A neutral native Cd interstitial in Cd₃HgS₃Se in P3m1 (32-atom cell, from the pure elements) was studied in r2SCAN, where its ΔEf equals 0.8 eV.